First-principles data

Calculations on a free-standing (101) film of 2 cation layers cut from tetragonal (P42/nmc) HfO2 (indexed on a 3.6 × 3.6 × 5.2 Å cell, in-plane lattice relaxed, with areas as cut, bare) with one-shot HSE06 on r2SCAN+rVV10 orbitals and geometries (remark: not checked against measurements; the film left that phase as it relaxed, and what it became depends on the search; the k-mesh can miss a band edge) yield an IP (average of both sides) of 8.57 eV, an electron affinity χ (two-surface average) of 2.10 eV and a calculated band gap (counting any surface states) of 6.47 eV.
Calculations on a free-standing β-Ga2O3 (100) slab (C2/m phase) with 6 cation layers (Miller indices referred to a 12.2 × 3.0 × 5.8 Å cell, under -2% biaxial strain, clean surfaces) with one-shot HSE06 on r2SCAN+rVV10 orbitals and geometries (remark: not checked against measurements; the k-mesh can miss a band edge) yield an IP (average of both sides) of 8.23 eV, an electron affinity χ (two-surface average) of 4.03 eV and a calculated band gap (counting any surface states) of 4.19 eV.
Calculations on a slab model of the monoclinic HfO2 (-111) surface (P21/c, free-standing, 6 cation layers) (bare, doped with 1 La for Hf and 1 interstitial H per 44 Å² cell, dopants in the outermost cation layer) with r2SCAN+rVV10 (remark: not checked against measurements; the k-mesh can miss a band edge) yield an IE (dopant-side face) of 5.46 eV, an ionization energy (IE) on the side opposite the dopants of 6.84 eV, a depth of the conduction band minimum below the vacuum level of the face near the dopants of 1.29 eV, an EA (far face) of 2.68 eV and a calculated band gap (counting any surface states) of 4.17 eV.
With one-shot HSE06 on r2SCAN+rVV10 orbitals and geometries, we obtain for a free-standing (-111) film of 6 cation layers cut from monoclinic (P21/c) HfO2 (bare, doped with 1 Ta for Hf and 1 N for O per 44 Å² cell, dopants in the second cation layer) (remark: not checked against measurements; the k-mesh can miss a band edge) an IE (dopant-side face) of 7.63 eV, an ionization energy (IE) on the side opposite the dopants of 7.49 eV, a depth of the conduction band minimum below the vacuum level of the face near the dopants of 2.47 eV, an EA (far face) of 2.33 eV and a calculated band gap (counting any surface states) of 5.16 eV.
With r2SCAN+rVV10, we obtain for a free-standing (010) film of 6 cation layers cut from polar orthorhombic (Pca21) Hf0.5Zr0.5O2 (polar axis c, Hf and Zr in alternate planes, with 1 × (O added as a peroxide) on each face per 27 Å² cell) (remark: not checked against measurements; the k-mesh can miss a band edge) an ionization energy of the surface with the higher vacuum level of 7.28 eV, an IP (surface with the lower vacuum level) of 7.17 eV, a χ (face with higher E_vac) of 3.27 eV, an electron affinity (EA) on the lower-vacuum-level side of 3.17 eV and a calculated band gap (counting any surface states) of 4.01 eV.
Calculations on a (0001)-cut slab of B4 (wurtzite, P63mc) GaN with 2 cationic layers and vacuum on both sides (2×2 cell, with 1 × (N³⁻ added on the positive face and N³⁻ taken off on the negative face) per 35 Å² cell, faces named by its polarization as cut) with one-shot HSE06 on r2SCAN+rVV10 orbitals and geometries (remark: not checked against measurements; the film left that phase as it relaxed, and what it became depends on the search; the phase may yet survive in DFT; the k-mesh can miss a band edge) yield an ionisation energy EI on the P+ side of 5.46 eV, an ionisation energy at the polarisation's negative face of 5.89 eV, an electron affinity χ of the positively poled surface of 3.02 eV, a P− surface electron affinity of 3.45 eV and a calculated band gap (counting any surface states) of 2.44 eV.
Calculations on a freestanding (100)-oriented ZrO2 thin film 6 cation layers thick, cut from the ferroelectric orthorhombic Pca2_1 phase (unpassivated film, in-plane lattice biaxially strained by +1.5%, c is the polar axis) with HSE06 on r2SCAN+rVV10 geometries (remark: this method missed its lab check; it may have no barrier to the lower form; only metastable; the k-mesh can miss a band edge) yield a bulk-referenced ionization potential (average of the two surfaces) of 8.44 eV.
With HSE06 on r2SCAN+rVV10 geometries, we obtain for a free-standing (110) film of 2 cation layers cut from α-PbO2-type (Pbcn) TiO2 (indexed on a 4.5 × 5.5 × 4.9 Å cell, bare) (remark: this method missed its lab check; the k-mesh can miss a band edge) a bulk-referenced ionization potential (average of the two surfaces) of 7.93 eV.